ScInAlN3 (space group P3m1), +0.5% biaxial strain in the (0001) plane by WC => volume 11 Å³/atom
Mo₂TaW₂ (space group C2/m), +0.8% biaxial strain in the (001) plane by PBEsol => density of states within about 0.2 eV of the Fermi level 0.438 states/eV per atom, energy relative to the unstrained cell 2.723 meV/atom, mean in-plane stress, positive in tension 3.500 GPa